{"compound": "La₅GaBi₂", "space_group": "Pbam, #55", "method": "r²SCAN+rVV10", "remark": "metallic, and in good metals electrons carry most of the heat", "bulk over shear modulus": 1.93, "longitudinal sound speed [km/s]": 3.22, "transverse sound speed [km/s]": 1.78, "mean sound speed [km/s]": 1.99, "Debye temperature [K]": 184, "minimum lattice thermal conductivity [W/(m K)]": 0.36}
{"compound": "Zr₂Si₂TeSe", "space_group": "P4mm, #99", "method": "r²SCAN", "remark": "metallic, and in good metals electrons carry most of the heat", "bulk over shear modulus": 1.12, "longitudinal sound speed [km/s]": 4.44, "transverse sound speed [km/s]": 2.83, "mean sound speed [km/s]": 3.11, "Debye temperature [K]": 336, "minimum lattice thermal conductivity [W/(m K)]": 0.74}